At the r2SCAN level, interfacial As occupying an Ge-or-Si site in the Ti5Si3(0001)/Si0.5Ge0.5(111) contact (1.88×10¹⁴ per cm²) (remark: another sort of site lies lower; the contact is strongly strained; the reference site may not be converged; an idealized interface; this method failed its lab check) shows an interface segregation energy with respect to a bulk-like site in Si0.5Ge0.5 of -1.44 eV, an interface segregation energy with respect to a bulk-like site in Ti5Si3 of -0.27 eV and an energy change on moving the impurity from the interior of Si0.5Ge0.5 to the interior of Ti5Si3 of -1.17 eV.

According to r2SCAN, As_Si substitutional impurity at the NiSi2(001)∥Si(001) interface (1.69×10¹⁴ per cm²) (remark: an idealized interface; this method failed its lab check) has an impurity energy at the interface relative to the Si interior of -0.24 eV, an interface segregation energy with respect to a bulk-like site in NiSi2 of -0.77 eV and a site energy inside NiSi2 with respect to that inside Si of 0.52 eV.

According to r2SCAN, La_Ti at the Ti3SiC2(0001)/4H-SiC(0001) interface (3.05×10¹⁴ per cm²) (remark: a lone dopant may differ; an idealized interface; this method failed its lab check on Si and Ge) has an interface segregation energy with respect to a bulk-like site in Ti3SiC2 of 0.53 eV and a change in n-type Schottky barrier height (doped − undoped) of 0.52 eV.

At the r2SCAN level, interfacial Sb occupying an Ge-or-Si site in the NiSi0.5Ge0.5(10-1)/Si0.5Ge0.5(111) contact (1.88×10¹⁴ per cm²) (remark: a nearly equal site gives another shift; an idealized interface; this method failed its lab check) shows an interface segregation energy with respect to a bulk-like site in Si0.5Ge0.5 of -0.94 eV, an interface segregation energy with respect to a bulk-like site in NiSi0.5Ge0.5 of -0.53 eV, an energy change on moving the impurity from the interior of Si0.5Ge0.5 to the interior of NiSi0.5Ge0.5 of -0.40 eV and a change in n-type Schottky barrier height (doped − undoped) of -0.05 eV.

At the HSE06 level, Ge_Si substitutional defect at the Si(111)-SiO2 interface, abrupt-interface model (1.95×10¹⁴ per cm²) (remark: an idealized interface; this method failed its lab check) shows an impurity energy at the interface relative to the Si interior of -0.08 eV and a dopant-induced potential step at the SiO2/Si interface (positive when SiO2 bands rise relative to Si) of -0.03 eV.

According to r2SCAN, PdSi(001)/Si(111) interface with As substituted for Si (0.65×10¹⁴ per cm²) (remark: the reference site may not be converged; an idealized interface; this method failed its lab check) has an impurity energy at the interface relative to the Si interior of -0.57 eV and an interface segregation energy with respect to a bulk-like site in PdSi of -0.81 eV.

According to r2SCAN, interfacial H_i in Si0.75Ge0.25/Si(001) (1.69×10¹⁴ per cm²) (remark: the alloy is an ordered stand-in) has an impurity energy at the interface relative to the Si interior of -0.02 eV, an interface segregation energy with respect to a bulk-like site in Si0.75Ge0.25 of -0.03 eV and a site energy inside Si0.75Ge0.25 with respect to that inside Si of 0.01 eV.

According to r2SCAN, interfacial Na_i in GaAs/Ge(001) (1.55×10¹⁴ per cm²) has an impurity energy at the interface relative to the Ge interior of -0.09 eV, an interface segregation energy with respect to a bulk-like site in GaAs of -0.19 eV and a site energy inside GaAs with respect to that inside Ge of 0.10 eV.